Simulation summary

At the HSE06 level, rhombohedral LaAgO2 (space group R-3m) shows a theoretical band gap Eg of 4.21 eV. At the r2SCAN level, a neutral O vacancy in 2H-CuAlO2 (O-rich conditions) shows a defect formation energy of 6.14 eV.